Calculated properties

a-InGaZnO4, O atom (bonded to 1 In and 3 Zn; 3.00 Å from the defect) at interstitial H (charge -1; as H on metal; nearest metals Zn at 1.7 Å, Zn at 1.7 Å, Ga at 2.2 Å, In at 2.8 Å and In at 3.0 Å) | HSE06 on r2SCAN geometries (remark: such values missed their lab check; a learned potential made the glass; usually not the lowest form at this charge) | quadrupole coupling C_Q of ¹⁷O -1.12 MHz
indium zinc oxide (amorphous, 1 In per 1 Zn), O atom (bonded to 2 In and 3 Zn at 1.93 to 2.55 Å), defect-free, quenched sample 4 | r2SCAN with semicore states (remark: such values missed their lab check; a learned potential made the glass) | quadrupole coupling C_Q of ¹⁷O -2.66 MHz
a-In–Ga–Zn–O with cation ratio In:Ga:Zn = 1:1:2, O atom (bonded to 1 In, 1 Ga and 1 Zn; 2.80 Å from the defect) at an O vacancy holding one H (charge +1; as H on metal; the missing O was bonded to 2 In and 2 Zn; nearest metals Zn at 1.9 Å, In at 2.1 Å, In at 2.5 Å, Zn at 3.0 Å and Ga at 3.4 Å) | HSE06 on r2SCAN geometries (remark: such values missed their lab check; a learned potential made the glass) | quadrupole coupling C_Q of ¹⁷O 4.55 MHz
a-In–Ga–Zn–O with cation ratio In:Ga:Zn = 1:3:2, O atom (bonded to 1 In, 1 Ga and 1 Zn at 1.86 to 2.07 Å), defect-free, quenched sample 3 | LAK on r2SCAN geometries (remark: such values missed their lab check; a learned potential made the glass) | quadrupole coupling C_Q of ¹⁷O 5.58 MHz
a-In–Ga–Zn–O with cation ratio In:Ga:Zn = 2:3:1, O atom (bonded to 1 In and 2 Ga at 1.84 to 2.27 Å), defect-free, quenched sample 1 | HSE06 on r2SCAN geometries (remark: such values missed their lab check; a learned potential made the glass) | quadrupole coupling C_Q of ¹⁷O 4.51 MHz
amorphous In-Ga-Zn oxide (In:Ga:Zn = 4:2:3), O atom (bonded to 1 In, 2 Ga and 1 Zn; to 2 Ga and 1 Zn without the defect; 3.07 Å from the defect) at an O vacancy (charge +2; the missing O was bonded to 2 In, 1 Ga and 1 Zn; nearest metals Zn at 2.0 Å, In at 2.3 Å, In at 2.4 Å, Ga at 2.5 Å and Ga at 2.7 Å) | LAK on r2SCAN geometries (remark: such values missed their lab check; a learned potential made the glass) | quadrupole coupling C_Q of ¹⁷O 4.51 MHz
indium zinc oxide (amorphous, 1 In per 3 Zn), O atom (bonded to 1 In and 3 Zn at 1.92 to 2.13 Å), defect-free, quenched sample 1 | HSE06 on r2SCAN geometries (remark: such values missed their lab check; a learned potential made the glass) | quadrupole coupling C_Q of ¹⁷O -3.06 MHz
amorphous In-Ga-Zn oxide (In:Ga:Zn = 10:1:1), O atom (bonded to 3 In and 1 Ga; 3.91 Å from the defect) at interstitial H (charge -1; as H on metal; nearest metals In at 1.8 Å, In at 2.1 Å, In at 2.9 Å, In at 2.9 Å and In at 3.2 Å) | HSE06 on r2SCAN geometries (remark: such values missed their lab check; a learned potential made the glass; usually not the lowest form at this charge) | quadrupole coupling C_Q of ¹⁷O -2.79 MHz